Simulation summary

compound, space group, method, result
Cs2TlFeF6, "Fm-3m, cubic", r²SCAN+U, enthalpy of formation -2.73 eV per atom
Cr4OF14, C2/m, r²SCAN+U+rVV10, mean atomic volume 11.4 A^3/atom
BaSrYBiO6, P42/n, r2SCAN, enthalpy of formation -2.66 eV per atom
Sr3Ca5Mn8O24, Pm, r2SCAN, mean atomic volume 10.5 A^3/atom